Computed values

| Formula | Space group | Functional | Result |
|---|---|---|---|
| stannite InZn2CuS4 | I-42m | r2SCAN | hydrostatic piezoelectric coefficient 0.0 pC/N; largest piezoelectric shear coefficient 5.3 pC/N; largest coupling of a shear thickness vibration 1.0 % |
| monoclinic Al2Cu2Te3S | C2 | r2SCAN | hydrostatic piezoelectric coefficient 0.9 pC/N; least principal strain coefficient in a field along the polar axis -0.9 pC/N; largest piezoelectric shear coefficient 1.9 pC/N; largest coupling of a shear thickness vibration 0.2 %; sensing figure of a clamped film 0.6 GV/m |
| orthorhombic magnesium cadmium sulfide (Mg2CdS3) | Cmc21 | r2SCAN | hydrostatic piezoelectric coefficient 0.3 pC/N; least principal strain coefficient in a field along the polar axis -5.1 pC/N; largest piezoelectric shear coefficient 14.56 pC/N; largest coupling of a shear thickness vibration 7.1 % |